rev-vdW-DF2//r2SCAN+rVV10 predicts that the etch step (*Si)GeI3 + H(g) → *Si• + GeHI3(g) (H• breaking the last Ge-Si back bond, from the Ge side) on Si(111) with one H on each top Si atom (1.15 nm^2 surface supercell) (remark: r2SCAN+rVV10 missed its lab check on barriers; semilocal DFT tends to lower or remove radicals' barriers) has a ΔE‡ relative to the adsorbed state of 0.11 eV and an apparent activation barrier relative to the separated reactants of 0.02 eV.

r2SCAN+rVV10 predicts that 6-atom Au cluster on the clean buckled-dimer Ge(100)-p(2×2) surface (energetically preferred flat adsorption geometry) has a shortest Au-Au bond length in the cluster of 2.68 Å, a closest contact with a surface Ge atom of 2.42 Å, a net Bader charge of the cluster of -1.22 e, a μ_spin(cluster), Hirshfeld of 0.0 μ_B and a cluster–support adhesion energy, E_adh (gas-phase cluster fixed in the adsorbed geometry as reference, positive for binding) of 9.83 eV.

rev-vdW-DF2 predicts that a cyclo[CH₂CH₂CH₂CH₂CH] adsorbate on CsCl-type RuSi(110), Ru/Si-terminated (remark: this method missed its lab check) has an E_f (vs. CH₄(g), H₂(g)) of 3.72 eV.

PBEsol ΔSCF on r2SCAN+rVV10 geometries gives a Cl atom (in Cl4Ta; bonded to Ta, and to Ru of the surface) of reacted TaCl5 (split into Cl4Ta (on Al and Ru) and Cl (on Al and Ru)) on bare RuAl(110) (coverage 1.00 per nm²) (remark: its lab check passed, but had no case like this; other products may be lower) a Cl 2p3/2 binding energy (referenced to the Fermi level, calibrated to one measured line) of 198.89 eV.

r²SCAN predicts that an O vacancy holding one H in amorphous In-Si oxide (In:Si = 5:1) (charge +1, with H bonded to In at 1.77 Å, and 2.61 Å from the nearest O) (remark: a learned potential made the glass; this method's wavenumbers just missed their lab check) has a highest H vibrational frequency in the harmonic approximation of 1656 1/cm and a net charge on H by Bader partitioning of -0.43 e.

LAK on r2SCAN geometries predicts that a Zn atom (bonded to 5 O; to 4 O without the defect; 2.87 Å from the defect) at interstitial H (charge +1; as a hydroxyl; nearest metals Zn at 2.4 Å, In at 2.5 Å, Zn at 2.6 Å, In at 2.7 Å and Zn at 2.7 Å) in amorphous In-Zn oxide (In:Zn = 1:1) (remark: such values missed their lab check; a learned potential made the glass; includes a lasting rearrangement of the glass) has a ⁶⁷Zn quadrupole coupling constant (C_Q) of -9.3 MHz.

transition-state theory on optB88-vdW//r2SCAN+rVV10 gives the reaction [C4H7O2]* + Ru(EtCp)2 → EtCp* + [C4H7O2]Ru(EtCp) (Ru(EtCp)2 = bis(ethylcyclopentadienyl)ruthenium) at a full inhibitor layer of butanoic acid (bound by nPrCOOH + OH* → C4H7O2* + H2O; 3.4 per nm²), less one molecule per cell, on non-crystalline SiO₂ with 4.1 surface OH groups per square nanometer (1.45 nm² periodic slab, gas held at 10 Pa) (remark: not checked against measurements; from a constrained structure, not a true saddle; one patch of a glass that a learned potential made; the slab has a lower form; with estimated vibrations) a log10(r_net / s⁻¹) per site at 150 °C, competing reactions neglected of -37.2, a log10(r_net / s⁻¹) per site at 250 °C, competing reactions neglected of -30.8 and a log10(r_net / s⁻¹) per site at 350 °C, competing reactions neglected of -26.3.

binary-encounter-Bethe (BEB) theory on Hartree-Fock orbitals with an ωB97M-V threshold predicts that gaseous InH(OH2) (name: aquahydridoindium) (remark: not checked against measurements) has an electron-impact TICS at 8 eV of 0.114 Å², an electron-impact TICS at 10 eV of 0.865 Å², an electron-impact TICS at 12 eV of 1.51 Å², an electron-impact TICS at 15 eV of 2.55 Å², an electron-impact TICS at 20 eV of 3.97 Å² and an electron-impact TICS at 30 eV of 5.74 Å².

RPBE//rev-vdW-DF2 gives CH₂CHCH₂-covered Ni-terminated δ-Ni₂Si(100), indexed with b < a < c (cell cross-section 1.05 nm^2) (remark: not checked against measurements; the surface itself rearranges; a forced packing, past saturation) an adsorbate formation energy averaged over the layer, 8.6 nm⁻², with chemical potentials set by CH₄(g) and H₂(g) of 4.97 eV.

B2GP-PLYP-D3(BJ)//ωB97X-D3(BJ) gives the gas-phase dissociative ionization e⁻ + WPhCl5 → WPhCl4 + Cl⁺ + 2 e⁻ (remark: not checked against measurements) an E_th (thermochemical, 0 K) of 14.90 eV.

HSE06-D3(BJ)//r2SCAN+rVV10 with a ωB97M-V cluster correction predicts that the etch step (*Ge)(*GeH)(*Si)Si(OH) + H2O(g) + H2O(g) → (*Ge)(*GeH)Si(OH)2 + *SiH + H2O(g) (H2O breaking the Si-Si back bond, with a second H2O as the proton's relay) on (2×1) Si₀.₅Ge₀.₅(100) with one hydrogen atom chemisorbed on each atom of the surface dimers (reactant geometry at Si: r(Si–O) = 1.66, r(Si–Si) = 2.36, r(Si–Ge) = 2.41 and 2.47 Å, scissile bond 2.36 Å, A_cell = 1.22 nm²) (remark: not checked against measurements; one random arrangement of the alloy) has an E(slab with both reactants co-adsorbed) − E(slab) − ΣE(isolated molecules) of -0.88 eV, a ΔE_rxn with reactants and products at infinite separation of -0.53 eV, a reaction energy from separated reactants to adsorbed products of -0.93 eV and an energy required to desorb the volatile reaction product of 0.39 eV.

ωB97X-D3(BJ) gives gaseous Si(vinyl)Cl3⁺ (doublet, cation of: trichloro(vinyl)silane) a minimum Cl atomic spin population (Hirshfeld) of 0.00 and a maximum Hirshfeld spin population ρ_s(Cl) of 0.14.